Formula; Symmetry; Functional; Formation enthalpy [eV per atom]
hexagonal AlNi₄Sc; P6̄m2; r²SCAN; -0.39